| formula | case | method | remark | maximum deposition temperature within the ALD window, scanned from 50 to 400 °C [°C] |
|---|---|---|---|---|
| thermal rhodium ALD on Rh(211) with CpRh(η4-butadiene) pulsed first and O2 second | doses: 10 Pa for 2 s then 100 Pa for 10 s, with 5 s purges | a mean-field microkinetic model on RPBE//rev-vdW-DF2 (worse than guessing on published processes) | this model missed its lab check; every site acts as a step edge in the model; the precursor already loosens a ligand as it lands; the model has no sink for the precursor's carbon, so any that stays limits growth; no sign that the precursor is stable; crowding rests on a rough rule; saturation is unsure, as dense layers rebuild the surface; near this end, the outcome rests on a by-product's vapour pressure, which is very unsure | 400 |